Computed values

[r2SCAN molecular dynamics] rearranged form of amorphous InGaZnO4 with OH, then modified (added HCl: 6.9 per nm²), recoil ejection of ZnCl2 from the surface, kick along the outward normal to the group ZnCl2 as a whole, which has 2 Zn-Cl bonds to the surface and whose Zn lies 2.13 Å below the highest atom, 1.16 nm² cell at 0 K, one trajectory after a recoil of 2.843 eV (remark: may be off, as the trajectory didn't conserve energy well; a learned potential made the glass): rise of the ZnCl2 (at 343.3 fs) = 3.51 Å